First-principles data

compound; symmetry; method; volume [Å³ per atom]
ordered InSbSe0.5S0.5Te2; Cm; SCAN+rVV10; 30
Cd3Be2S4Se; R3m; SG4; 21